Computed values

* amorphous ZrSiO₄ network, one Ne atom, at one cell's lowest site, centred 2.82 Å from the nearest atom of the undisturbed glass, closest contact Ne to O 2.83 Å, at rest: r2SCAN+rVV10 (remark: a learned potential made the glass) net Bader charge of the neon atom -0.02 e, displacement of the most displaced atom of the amorphous host 0.03 Å, host strain energy 0.00 eV